perovskite compound BaSnO3, (111) film at 0% biaxial strain, space group Pm-3m, pseudocubic axes a ≤ b ≤ c, single domain at 0 K and fixed strain / r²SCAN+rVV10 with PBEsol's Born charges and ε∞ (remark: not checked against measurements) / through-thickness large-signal dielectric constant κ for a ±1 MV/cm field swing 18.4 / P_ind normal to the film (E = 1 MV/cm) 1.54 μC/cm2 / stored energy density U (E = 1 MV/cm, out of plane) 0.77 J/cm³
TiO2 with a rutile-type crystal structure, (110) film clamped to the lattice of RhO2, space group Cmm2, the ideal rutile cell's axes a ≤ b, single domain at 0 K and fixed strain / DFT-LDA (remark: the same calculation in r2SCAN+rVV10 missed its lab check; the cell is polar, so this may be a frozen ferroelectric's response; undoped rutile TiO2 comes out much too soft) / through-thickness large-signal dielectric constant κ for a ±1 MV/cm field swing 222 / P_ind normal to the film (E = 1 MV/cm) 19.58 μC/cm2 / stored energy density U (E = 1 MV/cm, out of plane) 9.97 J/cm³
rutile TiO2 with 2 Ti replaced by Y and 1 oxygen vacancy in a supercell of 16 formula units, energetically most favorable arrangement found, no external stress, P1 space group, axes of the rutile parent cell with a ≤ b, single-domain fixed-cell response at 0 K / r²SCAN+rVV10 with PBEsol's Born charges and ε∞ (remark: this method missed its lab check; the rutile cell is partly reconstructed; the rutile cell can't hold a distortion that may lower it; the field probably drives it into or near another form; the cell is polar, so this may be a frozen ferroelectric's response; undoped rutile TiO2 comes out much too soft) / effective k value along c over ±1 MV/cm 195 / polarization change ΔP from 0 to 1 MV/cm along the stiffer of the ±c directions 9.54 μC/cm2 / stored energy density at 1 MV/cm along c (stiffer field polarity) 4.56 J/cm³ / induced polarization at 1 MV/cm in the softer direction along the c axis 24.89 μC/cm2 / dielectric energy storage density at 1 MV/cm along the more polarizable of the +c and −c directions 12.99 J/cm³
Ruddlesden-Popper phase Ca4Zr3O10, stress-free, space group P21/c, the ideal Ruddlesden-Popper cell's axes a ≤ b, single domain at 0 K and fixed strain / DFT-LDA (remark: not checked against measurements; the Ruddlesden-Popper cell can't hold tilts that may lower it) / differential permittivity along b averaged over fields from −1 to +1 MV/cm 26.0 / b-axis polarization induced by an electric field of 1 MV/cm 2.21 μC/cm2 / stored energy density at 1 MV/cm along the b axis 1.11 J/cm³
Be-doped rock-salt MgO (2 Be replacing Mg in 16 formula units), one quasi-random cell, (111) film at +2% biaxial strain, space group P1, pseudocubic axes a ≤ b ≤ c, single domain at 0 K and fixed strain / r²SCAN+rVV10 with PBEsol's Born charges and ε∞ (remark: not checked against measurements; r2SCAN+rVV10 misses the rise in permittivity seen in real (Be,Mg)O films) / through-thickness large-signal dielectric constant κ for a ±1 MV/cm field swing 10.1 / out-of-plane induced polarization at 1 MV/cm (stiffer sense) 0.81 μC/cm2 / volumetric energy storage density (ESD) at 1 MV/cm across the film thickness in the stiffer bias polarity 0.40 J/cm³
TiO2/HfO2 superlattice (rutile phase, (110) stacking), 1 and 1 cation planes in turn, stress-free, space group Pm, the ideal rutile cell's axes a ≤ b, single domain at 0 K and fixed strain / DFT-LDA (remark: the same calculation in r2SCAN+rVV10 missed its lab check; the cell is polar, so this may be a frozen ferroelectric's response; undoped rutile TiO2 comes out much too soft) / effective dielectric permittivity across the layers for a field swing of ±1 MV/cm 44.5 / change in cross-plane polarization from 0 to 1 MV/cm 3.85 μC/cm2 / volumetric energy density on charging to 1 MV cm⁻¹ perpendicular to the layer planes 1.91 J/cm³
anatase (TiO2)_8 containing 2 substitutional Te at Ti positions, disorder modeled by one quasirandom cell (P-1), optimized at zero stress, ideal anatase cell axes with b ≥ a, monodomain, 0 K, strain held constant / DFT (PBEsol) (remark: the same calculation in r2SCAN+rVV10 missed its lab check) / effective k value along c over ±1 MV/cm 49.2 / induced polarisation along the c axis at 1 MV/cm 4.27 μC/cm2 / W_st (1 MV/cm, E ∥ c) 2.11 J/cm³
CaTiO3 (perovskite, 8 f.u.) with 1 Sc-for-Ti and 1 Ta-for-Ti substitutions, lowest-energy configuration found, zero stress, space group P1, pseudocubic axes a ≤ b ≤ c, single-domain response at 0 K and constant strain / DFT-LDA (remark: the same calculation in r2SCAN+rVV10 missed its lab check; seems to include a switch that may be irreversible; the cell is polar, so this may be a frozen ferroelectric's response; r2SCAN+rVV10 overestimates undoped CaTiO3's permittivity) / differential permittivity along b averaged over fields from −1 to +1 MV/cm 126 / b-axis induced polarization at E = 1 MV/cm (stiffer bias polarity) 8.39 μC/cm2 / energy storage density at 1 MV/cm along b, in the stiffer direction 3.53 J/cm³ / b-axis polarization induced by a 1 MV/cm field of the softer polarity 13.75 μC/cm2 / energy storage density at 1 MV/cm along b, in the softer direction 3.49 J/cm³